a Si dangling bond (backed by two Si and one O) with added SH near the interface of HfO2 on Si(001) (0.5 Å into the Si from interface 1, the upper (001) face of Si against HfO2) was studied in DFT (r2SCAN) (remark: one site in one model; the passivant also bonds to other atoms; this method missed its lab check), where its S-H bond distance, charge state 0 equals 1.345 angstrom, its harmonic-approximation S-H stretch wavenumber ν̃ at q = 0 equals 2624 cm⁻¹, its anharmonic sulfur-hydrogen stretching wavenumber, charge 0 equals 2510 cm⁻¹, its harmonic S-D bond-stretching wavenumber, charge state q = 0 equals 1884 cm⁻¹ and its S-D stretch frequency including anharmonicity, defect charge 0 equals 1825 cm⁻¹.